{"formula": "T′-CuLa2O4", "sg": "I4/mmm", "xc": "r²SCAN+U", "volumetric mass density [g/cm3]": 6.68, "signed distance to the hull of all other phases (positive above) [meV per atom]": -20, "measured": "CuLa2O4 (Cmce): density = 7.03 g/cm³ (single crystal, annealed in N2)"}
{"formula": "ordered Hg0.5Zn0.5Te", "sg": "Pna2_1", "xc": "r²SCAN+rVV10", "volumetric mass density [g/cm3]": 6.94, "signed distance to the hull of all other phases (positive above) [meV per atom]": 8, "cohesive energy per atom [eV per atom]": 2.20}
{"formula": "Pd2Zr", "sg": "I4/mmm", "xc": "r²SCAN", "volumetric mass density [g/cm3]": 9.79, "signed distance to the hull of all other phases (positive above) [meV per atom]": 11, "cohesive energy per atom [eV per atom]": 5.41, "D(E_F) [per eV per atom]": 0.58}
{"formula": "Al2BeSiO6", "sg": "I4_1/amd", "xc": "r²SCAN", "volumetric mass density [g/cm3]": 3.66, "signed distance to the hull of all other phases (positive above) [meV per atom]": 25, "cohesive energy per atom [eV per atom]": 6.41}
{"formula": "CoBe3Se4", "sg": "P-43m", "xc": "r²SCAN", "volumetric mass density [g/cm3]": 4.55, "signed distance to the hull of all other phases (positive above) [meV per atom]": 33, "cohesive energy per atom [eV per atom]": 4.03}
{"formula": "ordered Sn0.5Ge0.5Te", "sg": "Cm", "xc": "r²SCAN", "volumetric mass density [g/cm3]": 6.04, "signed distance to the hull of all other phases (positive above) [meV per atom]": 35, "cohesive energy per atom [eV per atom]": 3.05}
{"formula": "Ag2BiNi2V2O12As", "sg": "C2/c", "xc": "r²SCAN+U", "volumetric mass density [g/cm3]": 5.96, "signed distance to the hull of all other phases (positive above) [meV per atom]": 19}
{"formula": "double perovskite ScNaCs2F6", "xc": "r²SCAN", "volumetric mass density [g/cm3]": 4.35, "cohesive energy per atom [eV per atom]": 4.75}
{"formula": "Ga5CsTe8", "sg": "I-4m2", "xc": "r²SCAN+rVV10", "volumetric mass density [g/cm3]": 5.38, "signed distance to the hull of all other phases (positive above) [meV per atom]": 4, "cohesive energy per atom [eV per atom]": 3.07}
{"formula": "TaMoAs2", "sg": "P-6m2", "xc": "r²SCAN", "volumetric mass density [g/cm3]": 10.58, "signed distance to the hull of all other phases (positive above) [meV per atom]": 65, "cohesive energy per atom [eV per atom]": 5.22, "D(E_F) [per eV per atom]": 0.54}
{"formula": "Ti5CN4", "sg": "I4/m", "xc": "r²SCAN", "volumetric mass density [g/cm3]": 5.32, "signed distance to the hull of all other phases (positive above) [meV per atom]": 1, "cohesive energy per atom [eV per atom]": 6.79, "D(E_F) [per eV per atom]": 0.38}
{"formula": "Al2MgSi4C6", "sg": "P-3m1", "xc": "r²SCAN", "volumetric mass density [g/cm3]": 3.14, "signed distance to the hull of all other phases (positive above) [meV per atom]": 97, "cohesive energy per atom [eV per atom]": 5.79}
{"formula": "Zr5C4O", "sg": "R-3m", "xc": "r²SCAN", "volumetric mass density [g/cm3]": 6.67, "signed distance to the hull of all other phases (positive above) [meV per atom]": 49, "cohesive energy per atom [eV per atom]": 7.57, "D(E_F) [per eV per atom]": 0.30}
{"formula": "Ba(IO3)2·H2O", "sg": "P-1", "xc": "r²SCAN+rVV10", "volumetric mass density [g/cm3]": 4.82, "signed distance to the hull of all other phases (positive above) [meV per atom]": -6, "cohesive energy per atom [eV per atom]": 3.65, "measured": "Ba(IO3)2(H2O) (C2/c): density = 4.657 g/cm³"}
{"formula": "ThBeN2", "sg": "R-3m", "xc": "r²SCAN+rVV10", "volumetric mass density [g/cm3]": 6.83, "signed distance to the hull of all other phases (positive above) [meV per atom]": 122, "cohesive energy per atom [eV per atom]": 6.44, "measured": "ThBeN2 (hexagonal): density = 9.464 g/cm³ (X-ray density)"}
{"formula": "GeW2S6", "sg": "P-3m1", "xc": "r²SCAN+rVV10", "volumetric mass density [g/cm3]": 6.27, "signed distance to the hull of all other phases (positive above) [meV per atom]": 73, "cohesive energy per atom [eV per atom]": 5.04}